Calculated properties

crystal & symmetry & case & method & result \\
\hline
As1 Rh3 Zn2 & P-3m1 & on the lattice of Rh3Zn2Sb & DFT-r2SCAN & nearest-neighbor distance averaged over all atoms 2.621 Å; mean distance d$_{avg}$ of the 8 nearest atoms from the As site 2.640 Å \\
B4 Ta1 W3 & Amm2 & +3% biaxial strain in the (100) plane, other dimensions held & DFT-r2SCAN & nearest-neighbor distance averaged over all atoms 2.119 Å; min. W–1NN distance 2.362 Å; maximum distance from W to its first-shell neighbors 2.614 Å \\
Hf5Se4 & I4/m & on the lattice of Hf5Te4 & DFT-r2SCAN & nearest-neighbor distance averaged over all atoms 2.790 Å; mean distance d$_{avg}$ of the 6 nearest atoms from the Se site 2.849 Å \\
Hf1 S6 V1 Zr1 & R3 & on the lattice of HfZrVSe6 & rev-vdW-DF2 & nearest-neighbor distance averaged over all atoms 2.466 Å; mean distance d$_{avg}$ of the 3 nearest atoms from the S site 2.524 Å \\
O4 Pb2 Zr1 & I4/mmm & on the lattice of Ba2ZrO4 & DFT-HSE06 & nearest-neighbor distance averaged over all atoms 2.225 Å; mean distance d$_{avg}$ of the 9 nearest atoms from the Pb site 2.897 Å \\
Ba2 I6 Sn1 & R-3m & on the lattice of Sr2SnI6 & r2SCAN+rVV10 & nearest-neighbor distance averaged over all atoms 3.319 Å; mean distance d$_{avg}$ of the 6 nearest atoms from the Ba site 3.377 Å \\
Al5 Nb1 Ti2 & I4/mmm & +2.25% shear strain between [100] and [001] & DFT-r2SCAN & nearest-neighbor distance averaged over all atoms 2.748 Å; min. Al–1NN distance 2.730 Å; maximum distance from Al to its first-shell neighbors 2.910 Å \\
Al2 Cd4 Sr3 & C2/m & - & DFT-PBEsol & nearest-neighbor distance averaged over all atoms 2.961 Å; lattice parameter a 11.57 Å; b-axis length 4.881 Å; lattice parameter c 9.301 Å; mean distance d$_{avg}$ of the 3 nearest atoms from the Cd site 2.864 Å \\
Se2 Sn1 & R-3m & on the lattice of SnS2 & r2SCAN+D3(BJ) & nearest-neighbor distance averaged over all atoms 2.656 Å; mean distance d$_{avg}$ of the 3 nearest atoms from the Se site 2.656 Å \\
La1 O4 Ta1 & Cmc2$_{1}$ & +1.5% shear strain between [001] and [100] & DFT-HSE06 & nearest-neighbor distance averaged over all atoms 2.020 Å; min. O–1NN distance 1.901 Å; maximum distance from O to its first-shell neighbors 2.081 Å \\
SrCaSn4 & P2/m & on the lattice of BaSrSn4 & DFT-r2SCAN & nearest-neighbor distance averaged over all atoms 3.099 Å; mean distance d$_{avg}$ of the 6 nearest atoms from the Ca site 3.391 Å \\
CaZrNb2O8 & I-4m2 & +3% shear strain between [110] and [001] & DFT-HSE06 & nearest-neighbor distance averaged over all atoms 1.895 Å; min. Zr–1NN distance 2.159 Å; maximum distance from Zr to its first-shell neighbors 2.456 Å \\
Cu6 Ga1 Sb1 & Pmm2 & +2.25% shear strain between [001] and [100] & DFT-r2SCAN & nearest-neighbor distance averaged over all atoms 2.573 Å; min. Sb–1NN distance 2.673 Å; maximum distance from Sb to its first-shell neighbors 2.750 Å \\
Cd2 S1 Te3 Zn2 & R3m & on the lattice of Mg2Zn2STe3 & DFT-HSE06 & nearest-neighbor distance averaged over all atoms 2.601 Å; mean distance d$_{avg}$ of the 4 nearest atoms from the Cd site 2.723 Å \\
Ag1 Co2 Cu1 & R-3m & spins up-down-up-down & DFT-PBEsol & nearest-neighbor distance averaged over all atoms 2.520 Å \\
ordered NiS$_{0.5}$Se$_{0.5}$ & P-4m2 & on the lattice of Pt2SSe & DFT-r2SCAN & nearest-neighbor distance averaged over all atoms 2.353 Å; mean distance d$_{avg}$ of the 4 nearest atoms from the Ni site 2.382 Å \\
F1 S1 Y1 & P4/nmm & on the lattice of NdSF & DFT-PBEsol & nearest-neighbor distance averaged over all atoms 2.605 Å; mean distance d$_{avg}$ of the 4 nearest atoms from the Y site 2.488 Å \\
ScHfGa4 & F-43m & on the lattice of ScHfAl4 & DFT-r2SCAN & nearest-neighbor distance averaged over all atoms 2.795 Å; mean distance d$_{avg}$ of the 6 nearest atoms from the Ga site 2.645 Å \\
As6 Ba3 Hf1 Zr2 & C2/m & on the lattice of Ba3HfZr2P6 & DFT-r2SCAN & nearest-neighbor distance averaged over all atoms 2.824 Å; mean distance d$_{avg}$ of the 3 nearest atoms from the As site 2.724 Å \\
C1 V2 & P-3m1 & on the lattice of Ta2C & DFT-r2SCAN & nearest-neighbor distance averaged over all atoms 2.075 Å; mean distance d$_{avg}$ of the 3 nearest atoms from the V site 2.075 Å \\
In2SeS & - & sheet & DFT-r2SCAN & nearest-neighbor distance averaged over all atoms 2.590 Å; vertical distance between the top and bottom atoms 5.232 Å; lattice parameter a 3.958 Å; mean distance d$_{avg}$ of the 4 nearest atoms from the In site 2.642 Å \\
Nb5 Ta1 & P-62m & on the lattice of Hf5Ta & DFT-r2SCAN & nearest-neighbor distance averaged over all atoms 3.068 Å; mean distance d$_{avg}$ of the 12 nearest atoms from the Nb site 3.132 Å \\
Ag1 Pb2 Pd1 Pt4 & C2/m & on the lattice of Pt4AgPdGe2 & DFT-PBEsol & nearest-neighbor distance averaged over all atoms 2.722 Å; mean distance d$_{avg}$ of the 12 nearest atoms from the Pb site 2.782 Å \\
Al1 Mg2 O6 Ta1 & R3 & on the lattice of Mg2ScTaO6 & DFT-r2SCAN & nearest-neighbor distance averaged over all atoms 1.965 Å; mean distance d$_{avg}$ of the 6 nearest atoms from the Al site 2.008 Å \\
Al3 As2 In1 P2 & P3m1 & -1.5% uniaxial strain along [11-20], other dimensions held & DFT-HSE06 & nearest-neighbor distance averaged over all atoms 2.409 Å; min. P–1NN distance 2.360 Å; maximum distance from P to its first-shell neighbors 2.492 Å \\
Co1 Fe1 Mn1 Pt1 & Imm2 & -3.6% uniaxial strain along [100], other dimensions held & DFT-PBEsol & nearest-neighbor distance averaged over all atoms 2.489 Å; min. Co–1NN distance 2.472 Å; maximum distance from Co to its first-shell neighbors 2.611 Å \\
ordered Sn$_{0.5}$Si$_{2.5}$N$_{4}$ & I-4 & on the lattice of GeSi5N8 & DFT-PBEsol & nearest-neighbor distance averaged over all atoms 1.729 Å; mean distance d$_{avg}$ of the 4 nearest atoms from the Sn site 1.948 Å \\
Mg2 Ni2 Si3 & C2/m & +2% uniaxial strain along [100], other dimensions held & DFT-r2SCAN & nearest-neighbor distance averaged over all atoms 2.392 Å; min. Mg–1NN distance 2.598 Å; maximum distance from Mg to its first-shell neighbors 3.117 Å \\
As1 Ru1 S1 & P2$_{1}$ & on the lattice of RuAsSe & DFT-r2SCAN & nearest-neighbor distance averaged over all atoms 2.403 Å; mean distance d$_{avg}$ of the 4 nearest atoms from the S site 2.456 Å \\
CO$_{2}$-III & Cmce & +2.4% uniaxial strain along [100], other dimensions held & HSE06+D3 & nearest-neighbor distance averaged over all atoms 1.162 Å; min. C–1NN distance 1.162 Å; maximum distance from C to its first-shell neighbors 1.162 Å \\
paramelaconite (Cu$_{4}$O$_{3}$) & - & -2.4% biaxial strain in the (110) plane, other dimensions held & DFT-r2SCAN & nearest-neighbor distance averaged over all atoms 1.830 Å; min. Cu–1NN distance 1.800 Å; maximum distance from Cu to its first-shell neighbors 1.945 Å \\
Ag3 As1 S4 & Pmn2$_{1}$ & +2% biaxial strain in the (100) plane, other dimensions held & DFT-HSE06 & nearest-neighbor distance averaged over all atoms 2.341 Å; min. Ag–1NN distance 2.585 Å; maximum distance from Ag to its first-shell neighbors 2.647 Å \\